First-principles data

optB88-vdW+U predicts that CdZn4S4Se (R3m) has a hole mass (harmonic mean over directions) of 0.424 m_e.
OFR2 gives HgRuSrH₆ (#160) a hole mass (harmonic mean over directions) of 3.850 m_e.
r2SCAN gives Sn₂CaSe₃ (#164) a hole mass (harmonic mean over directions) of 0.171 m_e.
optB86b-vdW predicts that Be₂LiNaAs₂ (#164) has a hole mass (harmonic mean over directions) of 0.357 m_e.
TASK predicts that AlCsSi (#187) (remark: doubtful) has a hole mass (harmonic mean over directions) of 0.537 m_e.
r2SCAN gives In3AlAs2Sb2 (Fmm2) (remark: doubtful: the gap is so narrow that the bands may be inverted) a hole mass (harmonic mean over directions) of 0.070 m_e.
optB86b-vdW gives ZnGa₂GeO₆ (#146) a hole mass (harmonic mean over directions) of 2.096 m_e.
r2SCAN predicts that Rb₂SO₂F₄ (#139) (remark: doubtful) has a hole mass (harmonic mean over directions) of 8.766 m_e.
mBJ gives ZrSiN2O (Cc) (remark: doubtful) a hole mass (harmonic mean over directions) of 2.474 m_e.
PBEsol gives La4Se5S (Pm) a hole mass (harmonic mean over directions) of 0.710 m_e, a shear modulus (Hill average) of 26.45 GPa, a Young's modulus (Hill average) of 69.07 GPa, a Poisson's ratio (Hill average) of 0.306 and a longitudinal speed of sound in a polycrystal of 4.082 km/s.
PBEsol gives Al₂GaScN₄ (#99) a hole mass (harmonic mean over directions) of 0.295 m_e, a shear modulus (Hill average) of 171.0 GPa, a Young's modulus (Hill average) of 411.1 GPa, an elastic constant C11 of 486.4 GPa and an elastic constant C12 of 44.66 GPa.
LDA predicts that IrLiRb₂I₅Br (#8) (remark: doubtful) has a hole mass (harmonic mean over directions) of 2.010 m_e.
AM05 gives CdInScSe₃ (#63) a hole mass (harmonic mean over directions) of 0.424 m_e.
HLE16 predicts that Ta₂S₅ (#15) has a hole mass (harmonic mean over directions) of 0.604 m_e.
r2SCAN predicts that Pb2HfSe4 (I4/mmm) (remark: doubtful) has a hole mass (harmonic mean over directions) of 0.182 m_e.
r2SCAN predicts that ScLiSe₂ (#166) has a hole mass (harmonic mean over directions) of 0.418 m_e.